Calculated properties

formula  symmetry  case  functional  result
Al1 Se1 Si1  R-3m  mobile holes (h⁺)  r2SCAN+SOC  Seebeck coefficient (1e+18 cm⁻³ doping, 600 K) 572 μV K⁻¹; Seebeck coefficient (1e+19 cm⁻³ doping, 600 K) 374 μV K⁻¹; Seebeck coefficient (1e+20 cm⁻³ doping, 600 K) 190 μV K⁻¹; Seebeck coefficient (1e+21 cm⁻³ doping, 600 K) 70 μV K⁻¹
Al1 Cu2 Fe1 O4  P-3m1  -  r2SCAN+U  average second-order on-site IFC of Cu atoms 170 N/m; average second-order on-site IFC of Fe atoms 264 N/m; average second-order on-site IFC of Al atoms 279 N/m; average second-order on-site IFC of O atoms 250 N/m